compound  symmetry  method  result
double perovskite Sr2LaBiO6  -  r²SCAN  Bi a-axis RMS displacement at 298 K 0.061 angstrom; Bi rms displacement from equilibrium along b, ⟨u_b²⟩^(1/2), at 298 K 0.059 angstrom; Bi c-axis RMS displacement at 298 K 0.061 angstrom; O a-axis RMS displacement at 298 K 0.102 angstrom; O rms displacement from equilibrium along b, ⟨u_b²⟩^(1/2), at 298 K 0.102 angstrom; O c-axis RMS displacement at 298 K 0.107 angstrom
SnTa3(PO4)6  #146  PBEsol+U  εs 10.8
Zr2Ir  #140  PBEsol with spin–orbit coupling  Drude plasma frequency 3.1 eV; r.m.s. band velocity at the Fermi level 0.23 ×10⁶ m/s; logarithmic average phonon frequency ω_log 10 meV; ħω̄_2 12 meV; λ⟨ω²⟩ 250 meV²; phonon energy at 50% of the integrated e-ph coupling strength λ 9.9 meV
KCu4S3  P4/mmm  r²SCAN  mean phonon frequency ⟨ω⟩ for K atoms 106 cm^-1; mean phonon frequency ⟨ω⟩ for Cu atoms 101 cm^-1; mean phonon frequency ⟨ω⟩ for S atoms 231 cm^-1